| crystal | system | method | remark | result |
|---|---|---|---|---|
| an antiparallel bilayer of CdI2-type ZnCl2 on HfS2 in AbC CbA stacking | sites lettered from the bottom, anions in capitals, strained to a common lattice | r²SCAN+rVV10 | not checked against measurements | stacking energy ΔE_stack relative to the AbC AcB registry 58.67 meV per unit cell; vertical separation between the closest atomic planes of neighboring layers 3.637 Å; potential step (top vacuum minus bottom vacuum) 77.8 mV |
| a bilayer of ZrSSe (Se-Zr-S from the bottom) on PtSe2 in AbC BaC stacking | sites lettered from the bottom, anions in capitals, strained to a common lattice | rev-vdW-DF2 | not checked against measurements; sensitive to the choice of valence shells | stacking energy ΔE_stack relative to the AbC AcB registry -17.00 meV per unit cell; vertical separation between the closest atomic planes of neighboring layers 2.981 Å |
| bilayer of SnSSe (Se-Sn-S from the bottom) on SnSSe (S-Sn-Se from the bottom) in AbC CbA stacking | stacking written from the bottom layer up, anion sites capitalized | r²SCAN+rVV10 | not checked against measurements | stacking energy ΔE_stack relative to the AbC AcB registry 78.18 meV per unit cell; vertical separation between the closest atomic planes of neighboring layers 3.907 Å |
| MgCl₂ layer stacked antiparallel on SnS₂ in the AbC CbA configuration | anion positions in capital letters, lowest plane first, strained to remove the lattice mismatch | optB86b-vdW | not checked against measurements | stacking energy ΔE_stack relative to the AbC AcB registry 56.60 meV per unit cell; vertical separation between the closest atomic planes of neighboring layers 3.654 Å; potential step (top vacuum minus bottom vacuum) 53.3 mV |
| antiparallel-stacked bilayer CdBr₂ (AbC CbA) | stacking written from the bottom layer up, anion sites capitalized | r²SCAN+rVV10 | not checked against measurements | stacking energy ΔE_stack relative to the AbC AcB registry 62.08 meV per unit cell; vertical separation between the closest atomic planes of neighboring layers 3.860 Å |
| antiparallel bilayer of CdCl2 on SnSe2 with its upper layer shifted 5/12 of the cell's long diagonal from AbC CbA stacking | ABC notation read from the bottom, anion planes capitalized, common strained lattice, AbC AcB reached at 1/3 | r²SCAN+rVV10 | not checked against measurements | stacking energy ΔE_stack relative to the AbC AcB registry 7.87 meV per unit cell; vertical separation between the closest atomic planes of neighboring layers 3.198 Å; potential step (top vacuum minus bottom vacuum) 61.5 mV |
| SnSSe/ZrSe₂ van der Waals bilayer in AbC CbA stacking, upper SnSSe layer with S facing ZrSe₂, Se facing vacuum and Sn in between | anion positions in capital letters, lowest plane first, strained to remove the lattice mismatch | LDA | not checked against measurements; rough, as the gap is nearly or fully closed | stacking energy ΔE_stack relative to the AbC AcB registry 83.06 meV per unit cell; vertical separation between the closest atomic planes of neighboring layers 3.490 Å; potential step (top vacuum minus bottom vacuum) 276.6 mV |
| a bilayer of PtSSe (S-Pt-Se from the bottom) with its upper layer shifted 7/12 of the cell's long diagonal from AbC CbA stacking | sites lettered from the bottom, anions in capitals, AbC AcB is at 1/3 | r²SCAN+rVV10 | not checked against measurements | stacking energy ΔE_stack relative to the AbC AcB registry 6.40 meV per unit cell; vertical separation between the closest atomic planes of neighboring layers 3.002 Å; potential step (top vacuum minus bottom vacuum) 1202.9 mV |